{"compound": "gaseous W(CO)4(PMe3)⁻", "system": "doublet, anion of: tetracarbonyl(trimethylphosphine)tungsten", "method": "ωB97X-D3(BJ)", "shortest W-C distance (center to ligand) [Å]": 1.936, "longest W-C distance (center to ligand) [Å]": 2.023, "W-P distance [Å]": 2.426, "smallest C-W-C angle [degrees]": 91, "largest C-W-C angle [degrees]": 159, "smallest C-W-P angle [degrees]": 86}